DFT results

In2SnSe4 (Cccm, orthorhombic) by rev-vdW-DF2 -> density ρ 5.61 g/cm^3, signed distance to the hull of all other phases (positive above) 32 meV per atom
Ti6IrAu (Pm-3, cubic) by r2SCAN -> density ρ 8.72 g/cm^3, signed distance to the hull of all other phases (positive above) 3 meV per atom, energy of cohesion 5.33 eV per atom, DOS at the Fermi level 0.73 per eV per atom
Na2GeS3 (P21/c, monoclinic) by r2SCAN -> density ρ 2.53 g/cm^3, signed distance to the hull of all other phases (positive above) -10 meV per atom, energy of cohesion 3.48 eV per atom [expt.: density = 2.6 g/cm³ (monoclinic, calculated from lattice parameters, X-ray)]
ScCu4In (F-43m, cubic) by r2SCAN -> density ρ 7.97 g/cm^3, energy of cohesion 3.97 eV per atom, DOS at the Fermi level 0.067 per eV per atom
Hf3Co4Si4 (Immm), no spin by r2SCAN -> density ρ 9.78 g/cm^3, energy of cohesion 5.88 eV per atom, DOS at the Fermi level 0.696 per eV per atom
TbCuAl (P-62m, hexagonal) by r2SCAN -> density ρ 7.26 g/cm^3, signed distance to the hull of all other phases (positive above) -46 meV per atom, DOS at the Fermi level 0.62 per eV per atom
Sn4TeS3 (P-1) by r2SCAN+rVV10 -> density ρ 5.39 g/cm^3, signed distance to the hull of all other phases (positive above) 33 meV per atom, energy of cohesion 3.63 eV per atom
Pd20Te7 (R-3, rhombohedral) by r2SCAN+rVV10 -> density ρ 10.96 g/cm^3, signed distance to the hull of all other phases (positive above) -7 meV per atom, energy of cohesion 4.21 eV per atom, DOS at the Fermi level 0.48 per eV per atom
Y5W2O12 (C2/m) by r2SCAN+U -> density ρ 6.63 g/cm^3, signed distance to the hull of all other phases (positive above) 26 meV per atom
Ho4H9 (I4/mmm, tetragonal) by r2SCAN -> density ρ 8.26 g/cm^3, signed distance to the hull of all other phases (positive above) 7 meV per atom, DOS at the Fermi level 0.18 per eV per atom
CuV2O6 (P-1, triclinic) by r2SCAN -> density ρ 3.93 g/cm^3, signed distance to the hull of all other phases (positive above) -6 meV per atom, energy of cohesion 5.49 eV per atom
CuIrO4 (Cmmm) by r2SCAN -> density ρ 8.65 g/cm^3, signed distance to the hull of all other phases (positive above) 20 meV per atom, energy of cohesion 4.47 eV per atom, DOS at the Fermi level 0.30 per eV per atom
Mg2CoAl8 (P4/mmm, tetragonal) by r2SCAN -> density ρ 2.97 g/cm^3, signed distance to the hull of all other phases (positive above) 44 meV per atom, energy of cohesion 3.46 eV per atom, DOS at the Fermi level 0.31 per eV per atom
Li8Cd3 (R-3m, rhombohedral) by r2SCAN -> density ρ 3.24 g/cm^3, signed distance to the hull of all other phases (positive above) 1 meV per atom, energy of cohesion 1.62 eV per atom, DOS at the Fermi level 0.41 per eV per atom
K2SO3 (P-3m1, trigonal) by r2SCAN -> density ρ 2.47 g/cm^3, signed distance to the hull of all other phases (positive above) 86 meV per atom, energy of cohesion 4.06 eV per atom
IrGeAs (Pmn21, orthorhombic) by r2SCAN -> density ρ 11.03 g/cm^3, signed distance to the hull of all other phases (positive above) 6 meV per atom, energy of cohesion 5.03 eV per atom
CaCo3V4O12 (Im-3, cubic) by r2SCAN -> density ρ 5.18 g/cm^3, signed distance to the hull of all other phases (positive above) 63 meV per atom, energy of cohesion 5.71 eV per atom, DOS at the Fermi level 0.09 per eV per atom
BaOsB (P4/nmm, tetragonal) by vdW-DF3-opt2 -> density ρ 7.25 g/cm^3, signed distance to the hull of all other phases (positive above) 60 meV per atom, DOS at the Fermi level 1.14 per eV per atom
Hg3BeSe4 (P-43m) by r2SCAN+rVV10 -> density ρ 7.55 g/cm^3, signed distance to the hull of all other phases (positive above) 53 meV per atom, energy of cohesion 2.47 eV per atom
KAg3In2 (Cmcm, orthorhombic) by r2SCAN -> density ρ 6.39 g/cm^3, signed distance to the hull of all other phases (positive above) 43 meV per atom, energy of cohesion 2.47 eV per atom, DOS at the Fermi level 0.24 per eV per atom
Hf4Co (Cmcm, orthorhombic) by r2SCAN -> density ρ 12.87 g/cm^3, signed distance to the hull of all other phases (positive above) 99 meV per atom, energy of cohesion 6.10 eV per atom, DOS at the Fermi level 1.07 per eV per atom
Zr (Fm-3m) by r2SCAN -> density ρ 6.49 g/cm^3, signed distance to the hull of all other phases (positive above) 70 meV per atom, energy of cohesion 5.61 eV per atom, DOS at the Fermi level 1.43 per eV per atom [expt.: Zr (P63/mmc): cohesive energy = 610 kJ/mol (enthalpy of atomisation); Zr (hcp, P63/mmc): density = 6.57 g/cm³ (293 K)]
CuGa2O4 (I41/amd, tetragonal) by r2SCAN+U -> density ρ 6.20 g/cm^3, signed distance to the hull of all other phases (positive above) 51 meV per atom [expt.: CuGa2O4 (spinel, Fd-3m): density = 6.17 g/cm³ (X-ray density)]
SrMg2O3 (Immm, orthorhombic) by r2SCAN -> density ρ 4.18 g/cm^3, signed distance to the hull of all other phases (positive above) 70 meV per atom, energy of cohesion 5.19 eV per atom